Simulation summary

Within r2SCAN+SOC, a neutral Si-on-Ge antisite in CaAg2GeSi [I4mm] (25-atom cell, from the pure elements) is found to have a formation enthalpy of 0.1 eV.